r²SCAN+rVV10 run on Li2Hg3Cd6GeTe4Se8 (P222) finished: magnetic moment = 0.00 μ_B/atom
r²SCAN+U run on AuVO3 (Pnna) finished: magnetic moment = 0.00 μ_B/atom
HSE run on Sr5Ta6O20 (P-1) finished: calculated min. direct gap = 4.38 eV
DD-RSH-CAM with spin-orbit coupling run on BiZn2O3(OH)3 (P21/m) finished: calculated lowest direct band-to-band transition energy minus band gap in DD-RSH-CAM = 0.05 eV